First-principles data

[rev-vdW-DF2] F6Hg3Te [P1]: magnetic moment = 0.0 μB per atom